With optPBE-vdW, we obtain for zinc-blende beryllium sulphide in F-43m (+1.5% equibiaxial strain in (111), other strain components zero) an electron effective mass of 0.39 m_e.
Calculations on Nb4VC4 in I4/m with MACE-MPA-0 (machine-learned potential) yield a volume of 12.0 Å³/atom.